Formula; System; Functional; Remark; Result
clean c-TaN(100) with a distorted structure; "surface Ta atom (bonded to 5 N, and to S of the adsorbate; 0.6 Å below the adsorbate-free surface's top heavy atom) beside intact adsorbed MeSH, surface coverage 0.65 nm⁻²"; PBEsol ΔSCF on r²SCAN+rVV10 geometries; "its lab check passed, but had no case like this; the thin slab distorts; the surface is metastable, as it has a lower form; the slab is probably too thin, so it may be 0.4 eV off; its calibration, in a metal, may not carry over"; Ta 4f7/2 binding energy (referenced to the Fermi level, calibrated to one measured line) 23.72 eV
hydroxyl-terminated hexagonal La2O3(0001) with a surface OH density of 10.0 nm⁻²; "Ta atom (in Cl4Ta; bonded to 4 Cl, and to O of the surface) of the adsorbed product of the step O-H* + TaCl5 → O-TaCl4* + HCl, surface coverage 0.83 nm⁻²"; PBEsol ΔSCF on r²SCAN+rVV10 geometries; "its lab check passed, but had no case like this; one of several forms of this termination; the surface is metastable, as it has a lower form; its calibration, in a metal, may not carry over; the product may have lower forms; a little less sure, as it converged slowly; less sure for a transition metal in a compound"; Ta 4f7/2 binding energy (referenced to the vacuum level of the adsorbate-free surface, calibrated to one measured line) 30.51 eV
bare (0001) face of beta-Si3N4; "Ta atom (in C10H29N5Ta; bonded to 5 N, and to N of the surface) of reacted Ta(NMe2)5 (split into C8H23N4Ta (on N and Si), H (on N) and C2H6N (on Si)), surface coverage 0.67 nm⁻²"; r²SCAN ΔSCF on r²SCAN+rVV10 geometries; "its lab check passed, but had no case like this; the surface is metastable, as it has a lower form; its calibration, in a metal, may not carry over; other products may be lower; less sure for a transition metal in a compound"; Ta 4f7/2 binding energy (referenced to the vacuum level of the adsorbate-free surface, calibrated to one measured line) 31.34 eV
Ta(110) (clean surface); "surface Ta atom (bonded to 10 Ta, and to O of the adsorbate; 0.2 Å above the adsorbate-free surface's top heavy atom; one of 2 alike) beside intact adsorbed acetylacetone (enol), surface coverage 0.81 nm⁻²"; r²SCAN ΔSCF on r²SCAN+rVV10 geometries; its lab check passed, but had no case like this; "Ta 4f7/2 binding energy (referenced to the Fermi level, calibrated to one measured line) 22.28 eV; Ta 4f7/2 binding energy shift relative to the substrate peak 0.71 eV; Ta 4f7/2 CLS in the initial-state approximation, relative to the substrate peak 0.82 eV; relaxation contribution to the Ta 4f7/2 chemical shift with respect to the substrate peak -0.11 eV"
TiN(111) with NH adsorbed at 100% of the lattice positions that the next N atoms would occupy; "Ta atom (in C8H24N4Ta; bonded to 4 N, and to N of the surface) of the adsorbed product of the step N-H* + Ta(NMe2)5 → N-Ta(NMe2)4* + HNMe2, surface coverage 1.08 nm⁻²"; PBEsol ΔSCF on r²SCAN+rVV10 geometries; "its lab check passed, but had no case like this; an idealized termination; its calibration, in a metal, may not carry over; the product may have lower forms; less sure for a transition metal in a compound"; Ta 4f7/2 binding energy (referenced to the Fermi level, calibrated to one measured line) 24.46 eV
clean m-HfO2(001); "Ta atom (in Cl4Ta; bonded to 4 Cl, and to 2 O of the surface) of reacted TaCl5 (split into Cl4Ta (on Hf and O) and Cl (on Hf)), surface coverage 0.95 nm⁻²"; PBEsol ΔSCF on r²SCAN+rVV10 geometries; "its lab check passed, but had no case like this; the surface is metastable, as it has a lower form; its calibration, in a metal, may not carry over; other products may be lower; less sure for a transition metal in a compound"; Ta 4f7/2 binding energy (referenced to the vacuum level of the adsorbate-free surface, calibrated to one measured line) 31.70 eV
anatase TiO2(001) hydroxylated to 4.7 terminal OH groups/nm²; "Ta atom (in C10H31N5Ta; bonded to 5 N, and to O of the surface) of reacted Ta(NMe2)5 (turned into C10H31N5Ta (with H from the slab, on O)), surface coverage 0.78 nm⁻²"; PBEsol ΔSCF on r²SCAN+rVV10 geometries; "its lab check passed, but had no case like this; the real surface's full reconstruction is left out; its calibration, in a metal, may not carry over; other products may be lower; less sure for a transition metal in a compound"; Ta 4f7/2 binding energy (referenced to the vacuum level of the adsorbate-free surface, calibrated to one measured line) 29.31 eV
a-Ta2O5 functionalized with OH at 4.7 groups/nm²; "surface Ta atom (bonded to 6 O, and to O of the adsorbate; 3.7 Å below the adsorbate-free surface's top heavy atom) beside the adsorbed product of the step O-Hf(C5H5)(NMe2)2* + H2O → O-Hf(C5H5)(NMe2)(OH)* + HNMe2 (earlier: HfCp(NMe2)3 binds at O-H and loses NMe2 as HNMe2), surface coverage 0.79 nm⁻²"; r²SCAN ΔSCF on r²SCAN+rVV10 geometries; "its lab check passed, but had no case like this; one small patch, and a learned potential made the glass; the surface is metastable, as it has a lower form; its calibration, in a metal, may not carry over; the product may have lower forms; less sure for a transition metal in a compound"; Ta 4f7/2 binding energy (referenced to the vacuum level of the adsorbate-free surface, calibrated to one measured line) 31.00 eV